DFT results

Q: What does r2SCAN on HSE06 geometries give for an As–C defect pair (As_{C}–C_{i}) in cubic diamond (carbon) (charge +2, spin 1/2, about Cs symmetry, nucleus: C with 3 C at 1.31 to 1.43 Å, part of the defect and with the most spin) (remark: in a test radical the isotropic part was over 25% off the all-electron value)?
A: The carbon-13 contact hyperfine coupling is 161 MHz and the anisotropic ¹³C HFC A_aniso (A∥ = A_iso + 2A_aniso) is 71.1 MHz.

Q: What does PBEsol on HSE06 geometries give for a Ga–Si defect pair (Ga_{Si}–Si_{C}) in 4H-silicon carbide (4H polytype, charge 0, spin 1/2, on the hexagonal site of Si and the quasi-cubic site of C, about Cs symmetry, nucleus: C with 4 Si at 1.87 to 1.89 Å, 3.1 Å from the atom with the most spin) (remark: a mean over unlike nuclei or directions)?
A: The carbon-13 contact hyperfine coupling is 5.92 MHz, the anisotropic ¹³C HFC A_aniso (A∥ = A_iso + 2A_aniso) is 2.84 MHz and the Voronoi spin population of the atom is 0.028 electrons.